At the PBEsol level, Mg3Y4Co2 (space group P2/m) (-0.75% uniaxial strain along [100]) shows a mean atomic volume of 23.0 Å³/atom.